Computed values

DFT (r2SCAN) predicts that 121Sb Mössbauer spectroscopy of silver gold antimonide Ag2Au9Sb in P4/mmm, No. 123 has a Sb Mössbauer shift δ (w.r.t. InSb) of -3.51 mm/s, a nuclear quadrupole coupling constant of antimony of -3.58 mm/s, an EFG tensor eigenvalue Vzz for Sb of 8.17 ×10²¹ V/m² and a quadrupole asymmetry parameter for antimony of 0.00.
DFT (r2SCAN) gives 121Sb Mössbauer spectroscopy of GdTiSbO6 in P312, No. 149 a Sb Mössbauer shift δ (w.r.t. InSb) of 8.23 mm/s, a nuclear quadrupole coupling constant of antimony of -1.06 mm/s, an EFG tensor eigenvalue Vzz for Sb of 2.42 ×10²¹ V/m² and a quadrupole asymmetry parameter for antimony of 0.00.
r²SCAN+rVV10 gives 121Sb Mössbauer spectroscopy of Sr2MgSbAs in Cmc2_1, No. 36 a Sb Mössbauer shift δ (w.r.t. InSb) of 1.52 mm/s, a nuclear quadrupole coupling constant of antimony of 5.30 mm/s, an EFG tensor eigenvalue Vzz for Sb of -12.1 ×10²¹ V/m² and a quadrupole asymmetry parameter for antimony of 0.72.
DFT (r2SCAN) gives the 121Sb Mössbauer spectrum of Ti4SnSb in I4mm a Sb Mössbauer shift δ (w.r.t. InSb) of 2.28 mm/s.
DFT (r2SCAN) predicts that 121Sb Mössbauer spectroscopy of LaRh6Si3Sb in P-6m2, No. 187 has a Sb Mössbauer shift δ (w.r.t. InSb) of 2.85 mm/s, a nuclear quadrupole coupling constant of antimony of -1.27 mm/s, an EFG tensor eigenvalue Vzz for Sb of 2.90 ×10²¹ V/m² and a quadrupole asymmetry parameter for antimony of 0.00.
DFT (r2SCAN) predicts that 121Sb Mössbauer spectroscopy of rhodium gallium antimonide RhGaSb in F-43m, No. 216 has a Sb Mössbauer shift δ (w.r.t. InSb) of 0.63 mm/s and a nuclear quadrupole coupling constant of antimony of 0.00 mm/s.
r²SCAN+rVV10 gives the 121Sb Mössbauer spectrum of CsRbTlSb in Imm2 a Sb Mössbauer shift δ (w.r.t. InSb) of -0.03 mm/s, a nuclear quadrupole coupling constant of antimony of -0.23 mm/s, an EFG tensor eigenvalue Vzz for Sb of 0.53 ×10²¹ V/m² and a quadrupole asymmetry parameter for antimony of 0.75.
DFT (r2SCAN) predicts that 121Sb Mössbauer spectroscopy of GaSb2O6 in P4_2/mnm, No. 136 has a Sb Mössbauer shift δ (w.r.t. InSb) of 2.56 mm/s, a nuclear quadrupole coupling constant of antimony of 1.95 mm/s, an EFG tensor eigenvalue Vzz for Sb of 4.45 ×10²¹ V/m² and a quadrupole asymmetry parameter for antimony of 1.
DFT (r2SCAN) predicts that the 121Sb Mössbauer spectrum of Ho3Au3Sb4 in I-43d has a Sb Mössbauer shift δ (w.r.t. InSb) of 0.48 mm/s, a nuclear quadrupole coupling constant of antimony of 9.66 mm/s, an EFG tensor eigenvalue Vzz for Sb of -22.0 ×10²¹ V/m² and a quadrupole asymmetry parameter for antimony of 0.00.
DFT (r2SCAN) predicts that 121Sb Mössbauer spectroscopy of half-Heusler GdNiSb has a Sb Mössbauer shift δ (w.r.t. InSb) of 1.94 mm/s, a nuclear quadrupole coupling constant of antimony of 0.03 mm/s, an EFG tensor eigenvalue Vzz for Sb of -0.069 ×10²¹ V/m² and a quadrupole asymmetry parameter for antimony of 0.00.
DFT (r2SCAN) predicts that the 121Sb Mössbauer spectrum of IrSbS in Pca21 has a Sb Mössbauer shift δ (w.r.t. InSb) of 0.54 mm/s, a nuclear quadrupole coupling constant of antimony of -17.72 mm/s, an EFG tensor eigenvalue Vzz for Sb of 40.4 ×10²¹ V/m² and a quadrupole asymmetry parameter for antimony of 0.06.
DFT (r2SCAN) gives 121Sb Mössbauer spectroscopy of Nb8PdGe2Sb4 in I-42m, No. 121 a Sb Mössbauer shift δ (w.r.t. InSb) of 2.43 mm/s, a nuclear quadrupole coupling constant of antimony of -2.53 mm/s, an EFG tensor eigenvalue Vzz for Sb of 5.76 ×10²¹ V/m² and a quadrupole asymmetry parameter for antimony of 0.36.
DFT (r2SCAN) gives 121Sb Mössbauer spectroscopy of Ca2CoSbO6 in P2_1/m, No. 11 a Sb Mössbauer shift δ (w.r.t. InSb) of 8.13 mm/s, a nuclear quadrupole coupling constant of antimony of -4.82 mm/s, an EFG tensor eigenvalue Vzz for Sb of 11.0 ×10²¹ V/m² and a quadrupole asymmetry parameter for antimony of 0.21.
r²SCAN+rVV10 gives 121Sb Mössbauer spectroscopy of RbAm2SbS8 in Cm, No. 8 a Sb Mössbauer shift δ (w.r.t. InSb) of -3.72 mm/s, a nuclear quadrupole coupling constant of antimony of 7.84 mm/s, an EFG tensor eigenvalue Vzz for Sb of -17.9 ×10²¹ V/m² and a quadrupole asymmetry parameter for antimony of 0.69.
r²SCAN+rVV10 gives 121Sb Mössbauer spectroscopy of C12H15O2S4Sb in P-1, No. 2 a Sb Mössbauer shift δ (w.r.t. InSb) of -3.89 mm/s, a nuclear quadrupole coupling constant of antimony of 20.10 mm/s, an EFG tensor eigenvalue Vzz for Sb of -45.8 ×10²¹ V/m² and a quadrupole asymmetry parameter for antimony of 0.29.
r²SCAN+rVV10 predicts that 121Sb Mössbauer spectroscopy of Y6Bi2SbTe3 in C2/m, No. 12 has a Sb Mössbauer shift δ (w.r.t. InSb) of 1.73 mm/s, a nuclear quadrupole coupling constant of antimony of -0.66 mm/s, an EFG tensor eigenvalue Vzz for Sb of 1.51 ×10²¹ V/m² and a quadrupole asymmetry parameter for antimony of 0.19.